[DFT-r2SCAN] Ni2AlO4(100) slab (Fd-3m, no. 227), Al termination above Ni2O4: electron work function = 5.56 eV
[DFT-r2SCAN] Mg6HfS8(100) slab (Fm-3m, no. 225), Mg4S4 termination above Mg2HfS4 and, on the other side, Mg2HfS4 termination above Mg4S4: averaged surface energy E_surf = 0.50 J/m2, directionally averaged mean tensile surface stress f = 1.3 N/m
[DFT-r2SCAN] Sc3O(11-21) slab (P6_3/mcm, no. 193), a half-occupied layer of O termination above Sc: surface energy per unit area = 1.33 J/m2
[DFT-HSE06] C6H12O2 (P-1), Cl on O's site, site 2i at 0.37 0.2 0.49: (0/1+) charge transition level above the VBM = 2.88 eV, (0/1+) charge transition level below the CBM = 4.25 eV, (1−/0) charge transition level above the VBM = 5.62 eV, (1−/0) charge transition level below the CBM = 1.50 eV
[DFT-r2SCAN] cubic BAs (F-43m, no. 216), defect pair of the arsenic vacancy and a carbon-on-arsenic substitution (remark: C_As–v_As(-1) can rearrange into a lower defect; v_As(0) can rearrange into a lower defect): association energy (> 0 is attractive) for C_As′ + V_As^× -> (C_As–V_As)′ = 0.53 eV
[r2SCAN+U+rVV10] Cs2NaCoCl6 (Immm): calculated band gap = 1.00 eV
[DFT-HSE06] Ba2P2TeO9 (P-1, no. 2), barium vacancy, 2i site at (0.37, 0.81, 0.42): (2−/1−) charge transition level above the VBM = 1.09 eV, (2−/1−) charge transition level below the CBM = 4.07 eV
[r2SCAN+rVV10] Mg2HgTe3(33-1) slab (Cc, no. 9), Mg2HgTe3 termination above Mg2HgTe3, from the bulk band edges: valence band maximum below the vacuum level = 5.75 eV
[DFT-r2SCAN] Fe6Si (R-3m), (0001) surface, ending in half a plane of Fe over Si and, on the other side, ending in half a plane of Fe over Fe, Fe, Fe and Fe: averaged surface energy E_surf = 2.37 J/m2, directionally averaged mean tensile surface stress f = 1.7 N/m
[DFT-HSE06] BaCaSn2O6(100) slab (Pmn2_1, no. 31), O termination above O and 2 Sn, from the bulk band edges: conduction band minimum below the vacuum level = 3.58 eV
[DFT-HSE06] BaAlNbO5 (C2/c, no. 15), silicon-on-aluminum substitution (remark: further charges may be stable): (0/1+) charge transition level above the VBM = 3.98 eV, (0/1+) charge transition level below the CBM = 0.50 eV
[DFT-HSE06] zinc-blende GaAs, defect pair of a sulfur-on-arsenic substitution and antisite arsenic on the gallium sublattice: net magnetic moment of the defect with charge +1 = 0 μB
[DFT-HSE06] β-BiF3(011) slab, F termination above Bi, from the bulk band edges: conduction band minimum below the vacuum level = 2.03 eV
[r2SCAN+rVV10 with HSE06 band edges] LiInSe2 (Pna21), Se on In's site: free-to-bound emission linewidth at 300 K (hole capture in charge state -1) = 0.36 eV
[DFT-HSE06] wurtzite GaN (P6_3mc, no. 186), defect pair of a scandium-on-gallium substitution and a calcium-on-gallium substitution (remark: shallow levels aren't counted): highest stable charge state = 1 e, most negative stable charge state = -1 e
[DFT-r2SCAN] diamond cubic Si, defect pair of zinc at a substitutional site and arsenic at a substitutional site: association energy (> 0 is attractive) for As_Si^• + Zn_Si′ -> (As_Si–Zn_Si)^× = 1.00 eV, association energy (> 0 is attractive) for As_Si^• + Zn_Si′′ -> (As_Si–Zn_Si)′ = 1.28 eV
[DFT-HSE06] Cu2BeGeTe4(110) slab (I-4, no. 82), CuGeTe2 termination above CuBeTe2, from the bulk band edges: valence band maximum below the vacuum level = 5.22 eV
[DFT-r2SCAN] usovite (Ba2CaMgAl2F14), (100) facet, F termination above Ba: surface energy per unit area = 0.64 J/m2
[DFT-r2SCAN] SrRh2Ge2 (I4/mmm), (001) surface, ending in half a plane of Sr over Ge: electron work function = 1.61 eV
[PBE0] monoclinic ZrO2 (P21/c), Sc on Zr's site next to Si on Zr's site (remark: some electrons of Sc_Zr–Si_Zr(-2) may be the host's own; some electrons of Sc_Zr–Si_Zr(-3) may be the host's own): (3−/2−) charge transition level above the VBM = 5.50 eV
[r2SCAN+U+rVV10] MnSb2F12(001) slab (P-1, no. 2), F termination above F, F and Sb, from the bulk band edges: valence band maximum below the vacuum level = 9.28 eV
[r2SCAN with HSE06 band edges] KBi4F13 (I-4, no. 82), magnesium-on-bismuth substitution, under the most favorable growth conditions for the defect (remark: further charges may be stable): defect formation energy at the valence band maximum (q = 0) = 1.34 eV, defect formation energy at the valence band maximum (q = -1) = 2.91 eV
[DFT-HSE06] CaScS2F(111) slab (P4/nmm, no. 129), Ca termination above S, from the bulk band edges: conduction band minimum below the vacuum level = 4.62 eV
[DFT-r2SCAN] AgCu2TaS4(001) slab (P-42m, no. 111), a half-occupied layer of Ag termination above 2 S: surface energy per unit area = 0.40 J/m2
[RPA+ on r2SCAN's orbitals] 3C-SiC, interstitial hydrogen diffusion, q = +1 (remark: this method missed its lab check): migration energy for three-dimensional diffusion = 0.60 eV
[DD-RSH-CAM] zinc-blende ZnSe (F-43m, no. 216), native zinc interstitial (remark: further charges may be stable): (0/2+) charge transition level above the VBM = 2.62 eV, (0/2+) charge transition level below the CBM = 0.44 eV
[r2SCAN with HSE06 band edges] Li8N2Te (I4_1md, no. 109), nitrogen vacancy: (2+/3+) charge transition level above the VBM = 0.14 eV, (2+/3+) charge transition level below the CBM = 3.24 eV, (1+/2+) charge transition level above the VBM = 0.98 eV, (1+/2+) charge transition level below the CBM = 2.41 eV, (0/1+) charge transition level above the VBM = 2.91 eV, (0/1+) charge transition level below the CBM = 0.48 eV
[r2SCAN with HSE06 band edges] BaSiO3 (P2_12_12_1, no. 19), barium vacancy, under the most favorable growth conditions for the defect (remark: further charges may be stable): defect formation energy at the valence band maximum (q = -1) = 5.53 eV, defect formation energy at the valence band maximum (q = -2) = 7.49 eV
[r2SCAN with HSE06 band edges] BaSrCu2Se2F2 (P4mm, no. 99), vanadium-on-copper substitution: no. of unpaired electrons for defect charge +2 = 2, no. of unpaired electrons for defect charge +1 = 3, no. of unpaired electrons for defect charge 0 = 4, no. of unpaired electrons for defect charge -1 = 5
[DD-RSH-CAM] Mg4ZnSe5 (R3m, no. 160), antisite magnesium on the zinc sublattice: (0/2+) charge transition level above the VBM = 0.32 eV, (0/2+) charge transition level below the CBM = 3.69 eV
[r2SCAN+rVV10] GdCBr (C2/m, no. 12): exfoliation energy per unit area = 14.5 meV Å⁻², exfoliation energy per atom = 33 meV atom⁻¹, monolayer DOS at E_F = 0.29 per eV per atom, energy overlap between the valence and conduction bands of a single layer = 0.38 eV, work function of the layer = 4.63 eV
[r2SCAN+rVV10] δ-GeS2(112) slab, 0.5 S (out of 5 S) termination above Ge, 4.5 S (out of 5 S) and 3 S: mean of the two principal surface stresses (tension positive) = 0.1 N/m